First-principles data

Ce1 F8 K2 Na1 (space group I$\bar{4}$m2, No. 119)
functional: HSE
computed band-gap energy: 0.24 eV

Ce3 O8 Pu1 (space group R$\bar{3}$m, No. 166)
functional: r2SCAN+U
magnetic moment per atom: 0.33 Bohr magnetons per atom